{"formula": "NaCaAlTeO6", "sg": "R3", "xc": "HSE", "calculated band gap [eV]": 4.27}